Within HSE06+D3(BJ), a sheet of Hf2VSnSe8 in P2/m (2 layers) (remark: not the ground state) is found to have a largest local magnetic moment (spin contribution) of 1.176 μB. Within PBEsol+DMFT, a substitutional Cd impurity at the Mn site (Cd_Mn) in Mn-Ni compound MnNi3 in P6_3/mmc (1/6 substitution) is found to have a largest local d moment surviving at long times in the paramagnet of 3.515 μB and a largest equal-time local magnetic moment of any d shell of 3.681 μB. N substituting for O in MoOCl3 in C2 (1 in 6) was studied in vdW-DF-cx, where its net spin magnetisation per cell equals 5 μB and its largest local magnetic moment (spin contribution) equals 0.727 μB. Within DFT (r2SCAN), a substitutional Ir impurity at the Cu site (Ir_Cu) in T′-phase lanthanum cuprate (1/5 substitution) is found to have a unit-cell edge length a of 4.021 Å, a lattice constant c of 12.62 Å, an average of the 4 shortest interatomic distances from the doping site of 1.962 Å and a ΔV/V (per-atom volumes) of 1.517 %. A (110) slab of Ca-Mg-Au-In compound CaMgAuIn in C2/m (8.2 Å thick layer) was studied in DFT (r2SCAN), where its surface energy γ equals 0.97 J m⁻². A (11-20) slab of Pd-Au-Ni-Sn compound PdAuNiSn2 in P3m1 (8.7 Å thick layer) was studied in hybrid DFT (HSE06), where its theoretical band-gap energy equals 0.00 eV. Within DFT (r2SCAN), the Hf-Pt-Zn-Cd compound Hf2Pt2ZnCd in P-1 is found to have an electronic DOS in a window of about ±0.4 eV centered on the Fermi energy of 0.372 states/eV per atom and a mixing energy relative to HfPtZn and HfPtCd in the Cmcm structure of 8.429 meV per atom. Al substituting for Zn (site 1 of 2) in CdHg3Zn2S6 in P3m1 (25% Al) was studied in r2SCAN+rVV10, where its theoretical energy separation between the highest filled and lowest empty states equals 0.000 eV. Within MACE-MPA-0 (machine-learned potential), HfMn4As2 in P42/mnm (remark: without LO-TO splitting) is found to have a highest-frequency Γ mode without LO–TO splitting of 331 1/cm. A (100) slab of barium ruthenium iridium germanide (BaRuIrGe2) in I-4m2 (17.1 Å thick layer) was studied in DFT (r2SCAN), where its mean nearest-neighbor separation equals 2.604 Å, its distance between the top and bottom atomic planes of the slab equals 15.46 Å and its minimum atomic pair distance r_min equals 2.326 Å. The (110) surface of Sc3CoZn2 in P4/mmm (9.0 Å film) was studied in DFT (LDA), where its work function φ equals 3.83 eV. Within DFT (r2SCAN), the Mn-Co compound MnCo4 in I4/m is found to have a unit-cell edge length a of 5.550 Å, a lattice constant c of 3.717 Å, a ρ_calc of 8.433 g/cm3, a mean nearest-neighbor separation of 2.430 Å and a minimum atomic pair distance r_min of 2.410 Å. A (10-10) slab of calcium palladium germanide (Ca2Pd6Ge3) in P-62m (18.9 Å thick layer) was studied in SOGGA (remark: doubtful: it includes the strain energy of another functional's geometry), where its surface energy γ equals 1.09 J m⁻². Within DFT (r2SCAN), cesium sulfide (CsS3) in P-1 is found to have a theoretical band-gap energy of 1.91 eV. Within DFT (LDA), a substitutional Ge impurity at the Si site (Ge_Si) (site 2 of 3) in silicon carbide (SiC) in C2 (1/15 substitution) (remark: doubtful: the cells may differ in a second way, such as a distortion that only some of them made, so their differences needn't come from the stated change) is found to have an electronic DOS in a window of about ±0.4 eV centered on the Fermi energy of 0.157 states/eV per atom. Within DFT (LDA), a (010) slab of Zr-Co-Ga compound Zr3Co2Ga4 in C2/m (8.1 Å thick layer) (remark: doubtful: it includes the strain energy of another functional's geometry) is found to have a surface energy γ of 2.15 J m⁻².